Calculated properties

Compound  Case  Functional  Remark  Result
α-cristobalite SiO2(101) at a single-silanol coverage of 4.9 groups/nm²  etch step (*NH)Si(CH3)3 + HF(g) → *NH2 + SiF(CH3)3(g) (HF breaking the last Si-N back bond), simulation box with 1.63 nm² in-plane area  HSE06-D3(BJ)//r²SCAN+rVV10 with a CCSD(T) cluster correction  not checked against measurements; a proton is already shared or passed in the adsorbed state  adsorption energy before reaction (negative if bound) -0.60 eV
bare Ge(111), with adatoms and rest atoms (2×2)  etch step CF3I(g) → CF3 (on 1 Ge) + I (on 1 Ge) (CF3I breaking its C-I bond), simulation box with 1.66 nm² in-plane area  RPBE//r²SCAN+rVV10  not checked against measurements  adsorption energy before reaction (negative if bound) -0.06 eV; reaction energy (from the separated reactants to the product) -1.31 eV
slab of Si(110) whose top-layer atoms are each capped with one F  etch step F2(g) → F (on the site's neighbour Si) + F (on the site's own Si), with the surface's Si-Si parted (the first reaction of F2 near the Si-Si back bond of (*Si)(*SiF)2SiF), simulation box with 1.25 nm² in-plane area  RPBE//r²SCAN+rVV10  not checked against measurements  adsorption energy before reaction (negative if bound) 0.12 eV; reaction energy (from the separated reactants to the product) -5.56 eV
(0001) surface of β-Si3N4 terminated by F (6.0 nm⁻²) and NH (6.0 nm⁻²)  etch step (*N)2SiF2 + FNO(g) → (*N)SiF3 + *N(NO) (FNO breaking the Si-N back bond; once the site has reacted with 1 HF; the site also has a dative bond to *NH2), simulation box with 1.50 nm² in-plane area  RPBE//r²SCAN+rVV10  not checked against measurements  adsorption energy before reaction (negative if bound) 0.01 eV; reaction energy (from the separated reactants to the product) 1.30 eV